First-principles data

Calculations on the complex formed by substitutional Al on the Si site and a N vacancy in β-Si3N4 (#176) (charge +1, spin 1/2, on the N site with 3 Si at a mean 1.73 Å, about Cs symmetry, nucleus: N with 3 Si at 1.69 to 1.76 Å, 1.69 Å from the atom with the most spin, mean of 2 alike, the lower in isotropic coupling's size of 2 such) with DD-PBE0 on HSE06 geometries (remark: this charge is never the stable one) yield an isotropic ¹⁴N hyperfine coupling a of 5.43 MHz, an axial ¹⁴N hyperfine coupling b (A∥ = a + 2b) of 1.46 MHz, a quadrupole coupling eQVzz/h of ¹⁴N of -2.28 MHz and a net spin on the atom (in its Voronoi cell) of 0.026 electrons.
With DD-PBE0 on HSE06 geometries, we obtain for a Ga-on-N antisite defect in gallium nitride (GaN) (charge +1, spin 3/2, about C3v symmetry, nucleus: N with 4 Ga at 1.92 to 1.96 Å, 3.26 Å from the atom with the most spin, mean of 9 alike) an isotropic ¹⁴N hyperfine coupling a of 5.18 MHz, an axial ¹⁴N hyperfine coupling b (A∥ = a + 2b) of 1.30 MHz, a quadrupole coupling eQVzz/h of ¹⁴N of 0.46 MHz and a net spin on the atom (in its Voronoi cell) of 0.074 electrons.
With PBEsol on HSE06 geometries, we obtain for substitutional Cu on the Si site in sinoite (Si2N2O) (charge 0, spin 3/2, about C1 symmetry, nucleus: N with 2 Si at 1.75 to 1.77 Å and 1 Cu at 1.89 Å, 1.89 Å from the atom with the most spin) an isotropic ¹⁴N hyperfine coupling a of 15.5 MHz, an axial ¹⁴N hyperfine coupling b (A∥ = a + 2b) of 4.77 MHz, a quadrupole coupling eQVzz/h of ¹⁴N of 1.02 MHz and a net spin on the atom (in its Voronoi cell) of 0.615 electrons.